DFT results

With r²SCAN+rVV10, we obtain for a 2-atom Ir cluster on α-cristobalite SiO2(101) with 4.9 F per nm² (unreacted with the surface) (remark: this method missed its lab check; rests on an intact structure that is metastable against reacting with the surface) an energy of the heaped or upright form less the flat-lying form of 0.21 eV.
Calculations on In_5 cluster on Si(100)-(2×1) with H on both dimer atoms, one apiece (non-reacted adsorption configuration) with DFT-PBEsol (remark: the same calculation in r2SCAN+rVV10 missed its lab check; a larger cell may hold a lower, longer shape; rests on an intact structure that is metastable against reacting with the surface; the flat form isn't level) yield an energy of the heaped or upright form less the flat-lying form of 0.14 eV.
Calculations on Rh_4 adsorbed on pristine β-Mo2N(001) (non-reacted adsorption configuration) with RPBE (remark: the same calculation in r2SCAN+rVV10 missed its lab check) yield an energy of the heaped or upright form less the flat-lying form of 0.84 eV.
With rev-vdW-DF2, we obtain for a 5-atom Ta cluster on bare monoclinic HfO2(-111) (unreacted with the surface) (remark: the same calculation in r2SCAN+rVV10 missed its lab check) an energy of the heaped or upright form less the flat-lying form of -1.12 eV.
With DFT-PBEsol, we obtain for cobalt cluster (n = 5) on a bare MgO(100) substrate (non-reacted adsorption configuration) (remark: the same calculation in r2SCAN+rVV10 missed its lab check; the flat form isn't level) an energy of the heaped or upright form less the flat-lying form of -1.08 eV.
With rev-vdW-DF2, we obtain for Rh_6/graphene (non-reacted adsorption configuration) (remark: the same calculation in r2SCAN+rVV10 missed its lab check) an energy of the heaped or upright form less the flat-lying form of -0.90 eV.
With DFT-PBEsol, we obtain for W 6-atom cluster supported on TiN(111) with a complete NH layer occupying the next layer of N sites (non-reacted adsorption configuration) (remark: the same calculation in r2SCAN+rVV10 missed its lab check; a larger cell may hold a lower, longer shape; rests on an intact structure that is metastable against reacting with the surface; an idealized termination) an energy of the heaped or upright form less the flat-lying form of -5.27 eV.
Calculations on a 6-atom Ag cluster on hydroxylated α-Al2O3(0001), with 15.3 bridging OH per nm² (non-reacted adsorption configuration) with DFT-PBEsol (remark: the same calculation in r2SCAN+rVV10 missed its lab check; the flat form isn't level) yield an energy of the heaped or upright form less the flat-lying form of 0.04 eV.
With r²SCAN+rVV10, we obtain for Co_2 cluster supported on a WSe2 monolayer (non-reacted adsorption configuration) (remark: this method missed its lab check; an atom lies within the surface; rests on an intact structure that is metastable against reacting with the surface; the flat form isn't level) an energy of the heaped or upright form less the flat-lying form of 0.43 eV.
With r²SCAN+rVV10, we obtain for 6-atom Rh nucleus on a Cu(100) substrate (non-reacted adsorption configuration) (remark: this method missed its lab check; the program warned about an electronic state) an energy of the heaped or upright form less the flat-lying form of 1.22 eV.
With r²SCAN+rVV10, we obtain for a 5-atom Ir cluster on bare wurtzite ZnO(10-10) (unreacted with the surface) (remark: this method missed its lab check; a larger cell may hold a lower, longer shape; rests on an intact structure that is metastable against reacting with the surface; the flat form isn't level) an energy of the heaped or upright form less the flat-lying form of 0.27 eV.
Calculations on a 5-atom ruthenium nucleus on clean θ-TaN(0001) (Ta-terminated) (non-reacted adsorption configuration) with RPBE (remark: the same calculation in r2SCAN+rVV10 missed its lab check; a larger cell may hold a lower, longer shape) yield an energy of the heaped or upright form less the flat-lying form of 2.99 eV.
Calculations on a cluster of 5 Rh atoms on a 1L h-BN sheet (non-reacted adsorption configuration) with DFT-PBEsol (remark: the same calculation in r2SCAN+rVV10 missed its lab check) yield an energy of the heaped or upright form less the flat-lying form of -2.13 eV.
With r²SCAN+rVV10, we obtain for a 3-atom Mo cluster on monolayer 1T-SnS2 (unreacted with the surface) (remark: this method missed its lab check; a much lower form may have been missed; rests on an intact structure that is metastable against reacting with the surface; the flat form isn't level) an energy of the heaped or upright form less the flat-lying form of 1.71 eV.
Calculations on 5-atom Pd nucleus on a Ru(0001) substrate (non-reacted adsorption configuration) with DFT-PBEsol (remark: the same calculation in r2SCAN+rVV10 missed its lab check) yield an energy of the heaped or upright form less the flat-lying form of 1.44 eV.
Calculations on Pt_5 cluster supported on a WS2 monolayer (non-reacted adsorption configuration) with rev-vdW-DF2 (remark: the same calculation in r2SCAN+rVV10 missed its lab check) yield an energy of the heaped or upright form less the flat-lying form of -1.30 eV.